With r2SCAN with HSE06 band edges, we obtain for Ni_i in A-type La2O3 (optimal growth conditions for doping, Ni at 0 eV on a chemical-potential scale where the pure element is 0) (remark: a lower state may be missing; an unsure finite-size correction; not checked against measurements) a defect formation energy ΔHD,q (q = +4, EF = EV) of -3.83 eV.